Calculated properties

α-cristobalite SiO2(101) slab bearing 4.9 single silanols (≡Si-OH) per square nanometer of surface, loss peak (mostly the bend of OH bonded to Si) in the infrared difference spectrum (after less before, reacting groups only, field normal to the surface, 20 cm-1 line width) of the step Zn-O-H* + HfCl4 → Zn-O-HfCl3* + HCl (earlier: ZnMe2 binds at O-H and loses Me as CH4, then H2O replaces the grafted group's Me with OH, releasing CH4), 1.6 nm² cell
functional: r²SCAN+rVV10
remark: such values missed their lab check in r2SCAN+rVV10; the product may have lower forms
band position (harmonic approximation): 1152 1/cm

clean (110) surface of molybdenum, band of the symmetric Mo-C stretch of CH3 bonded to three Mo (one mode per cell) at the reacting site after the step AlMe2(OiPr) → AlMe(OiPr)* + Me*, 1.1 nm² cell
functional: rev-vdW-DF2
remark: such values missed their lab check in r2SCAN+rVV10; the product may have lower forms
band position (harmonic approximation): 394 1/cm

AlN(10-10) with 1 ML OH atop surface Al and 1 ML H atop surface N (one per site), band of the bend of OH bonded to Al and Hf (the higher in wavenumber of 2 such; one mode per cell) at the reacting site after the step O-H* + HfCl4 → O-HfCl3* + HCl, 0.9 nm² cell
functional: PBEsol
remark: the product may have lower forms
band position (harmonic approximation): 1082 1/cm

β-Si3N4(0001) with 6.0 NH2 and 6.0 NH per nm², band of the Hf-N stretch of NH2 bonded to Hf (mixed with the rock of CH3 bonded to N; 2 modes per cell) at the reacting site before the step N-Hf(NH2)(NMe2)2* + NH3 → N-Hf(NH2)2(NMe2)* + HNMe2 (earlier: Hf(NMe2)4 binds at N-H and loses NMe2 as HNMe2, then NH3 replaces the grafted group's NMe2 with NH2, releasing HNMe2), 1.5 nm² cell
functional: rev-vdW-DF2
remark: such values missed their lab check in r2SCAN+rVV10; less sure, as it couples to atoms that were held
harmonic freq. (intensity-weighted avg.): 511 1/cm

OH-covered monoclinic HfO2(-111) (2.3 terminal OH nm⁻², 2.3 bridging OH nm⁻²), band of the O-H stretch of hydrogen-bonded OH bonded to two Hf (the higher in wavenumber of 2 such; one mode per cell) at the reacting site after the step O-H* + Si(nPr)Cl3 → O-Si(nPr)Cl2* + HCl, 1.3 nm² cell
functional: PBEsol
remark: such values missed their lab check in r2SCAN+rVV10; the product may have lower forms
band position (harmonic approximation): 3100 1/cm

clean (110) surface of tungsten, band of the bend of CH bonded to two C and W (mixed with the C-C stretch of CH bonded to two C and W; bend of CH bonded to two C and two W; the 3rd highest in wavenumber of 7 such; one mode per cell) at the reacting site after the step aniline → NHPh* + H* (aniline dissociates at a bond to H), 1.1 nm² cell
functional: PBEsol
remark: such values missed their lab check in r2SCAN+rVV10; the product may have lower forms
band position (harmonic approximation): 1037 1/cm

a-InGaZnO4 with 6.9 surface OH sites per nm², loss peak (mostly the bend of OH bonded to In and Zr) in the infrared difference spectrum (after less before, reacting groups only, field normal to the surface, 20 cm-1 line width) of the step O-ZrCl3* + H2O → O-ZrCl2(OH)* + HCl (earlier: ZrCl4 binds at O-H and loses Cl as HCl), 1.2 nm² cell
functional: r²SCAN+rVV10
remark: such values missed their lab check in r2SCAN+rVV10; one small patch, and a learned potential made the glass; other bonds also changed, which the equation doesn't show; the product may have lower forms
band position (harmonic approximation): 1219 1/cm